Simulation summary

compound; symmetry; case; method; remark; energy of formation [eV]
defect chalcopyrite cadmium indium telluride; No. 82; neutral Cd interstitial, pure-element reservoirs, 35-atom supercell; PBE+D3(BJ); doubtful; 1.12
MoTiC; No. 156; neutral Mo-site vacancy, pure-element reservoirs, 27-atom supercell; GGA-PBE; -; 3.94
AlGa2InO6; No. 146; neutral In-site vacancy, pure-element reservoirs, 40-atom supercell; r²SCAN; doubtful: it includes the strain energy of another functional's geometry; 8.70
PdSeS; No. 14; neutral Se-site vacancy, pure-element reservoirs, 24-atom supercell; r²SCAN+rVV10; doubtful: it includes the strain energy of another functional's geometry; 1.77